Simulation summary

At the DFT-PBEsol level, the band of the Si-H stretch of SiH bonded to Ge and two Si (one mode per cell) at the reacting site after the step SiHCl3(g) → SiHCl2* + Cl* (at two bonded surface atoms (bare Ge and bare Ge)) on otherwise H-covered Si(110) (1.3 nm² cell) (remark: the product may have lower forms) shows a ν̃_harm of 2110 1/cm.